1. Mo3B2 (space group P4/mbm), neutral Mo vacancy (6-fold site), 30-atom cell: DFT (r2SCAN) mean outward shift of the defect site's first shell of neighbours -0.029 Å, largest shift of a host atom 0.058 Å